{"compound": "an extra Pd atom in amorphous W36Si14N50", "system": "relaxed from the largest voids, mean over sites", "method": "RPBE on r²SCAN geometries", "remark": "the same calculation in r2SCAN missed its lab check; a learned potential made the glass; an estimate, as the glass settled further at some sites; single hops understate the barrier to diffusion", "solution energy at the transition state of the lowest-barrier hop (bulk Pd reference) [eV]": 1.62}
{"compound": "c-Si", "system": "Au(Si)-Fe(i) associate, charge 0, spin 3/2, about Cs symmetry, nucleus: Si with 4 Si at 2.34 to 2.41 Å and 1 Fe at 2.40 Å, 2.4 Å from the atom with the most spin, mean of 2 alike", "method": "HSE06", "remark": "the isotropic part lacks core polarization", "eigenvalue of A(²⁹Si) closest to zero [MHz]": 0.41, "²⁹Si A-tensor principal component of second-largest magnitude [MHz]": 2.33, "largest-magnitude principal component of A(²⁹Si) [MHz]": 6.64}
{"compound": "HfO2 (polar orthorhombic Pca2₁) doped with Tm on 6.25% of the cation sublattice and charge-balanced by vacancies on 1.56% of O sites", "system": "stress-free, one SQS (Hf30Tm2O63), homogeneous switching, polar layers become spacers and spacers become polar", "method": "r²SCAN+rVV10", "remark": "this method missed its lab check; another path to the same state is lower; real films switch at far lower fields", "theoretical intrinsic coercivity from the steepest slope of the polarization-reversal path, forward [MV/cm]": 17.5, "intrinsic coercive field for backward switching, from the steepest slope of the energy path [MV/cm]": 15.3}
{"compound": "diamond (C)", "system": "Ge(C)-O(C) associate, charge -1, C1 symmetry, local vibrational mode: the only one, mainly a stretch of C-O", "method": "r2SCAN", "Δω_harm (¹⁶O → ¹⁸O at the defect O) [cm-1]": -30.0, "¹²C→¹³C isotope shift of the harmonic frequency for one C atom 1.30 Å from the defect's O [cm-1]": -27.8}
{"compound": "m-HfO2", "system": "point defect Ni(i), most stable geometry for each charge state", "method": "HSE06", "remark": "not checked against measurements", "V_rel (q = +1, EF = VBM) [Å³]": 6.0, "relaxation volume for q = +1, EF at the CBM [Å³]": 6.1}
{"compound": "polar orthorhombic (Pca21) HfO2 with La on 6.25% of the cation sites and compensating vacancies on 1.56% of the O sites, with the dopants filling adjacent cation planes in turn, normal to the polar phase's c axis", "system": "stress-free, Hf30La2O63 cell, single domain, axis 1 the long one and 3 along the polarization as counted from fluorite", "method": "HSE06", "remark": "not checked against measurements", "elastic stiffness coefficient c11 (Voigt notation) [GPa]": 345, "elastic stiffness coefficient c22 (Voigt notation) [GPa]": 391, "elastic stiffness coefficient c33 (Voigt notation) [GPa]": 375, "elastic stiffness coefficient c23 (Voigt notation) [GPa]": 125, "elastic stiffness coefficient c13 (Voigt notation) [GPa]": 94, "elastic stiffness coefficient c12 (Voigt notation) [GPa]": 135}
{"compound": "reaction Al(CH3)* → Al* + CH3* on Al/Rh-terminated RhAl(110) precovered with 15.8 Al per nm²", "system": "slab area 1.01 × 10⁻¹⁴ cm² per cell", "method": "optB88-vdW//rev-vdW-DF2", "remark": "the same calculation in rev-vdW-DF2 missed its lab check on clean surfaces' barriers", "ΔEa,app (covered − clean), with gas-phase reference states [eV]": 0.64}
{"compound": "reaction Rh(CH2CHCHCH2)(Cp)* → Rh(CH2CHCHCH2)* + (Cp)* on Rh(111)", "method": "harmonic transition-state theory on optB88-vdW//rev-vdW-DF2", "remark": "the same calculation in rev-vdW-DF2 missed its lab check on barriers; an adsorbate's ring lies on the surface, and has nearly left its metal; the saddle has no imaginary mode on a rigid slab", "log10 kf(200 °C) in s⁻¹": 12.5, "log10 kf(300 °C) in s⁻¹": 12.5, "log10 kf(400 °C) in s⁻¹": 12.4}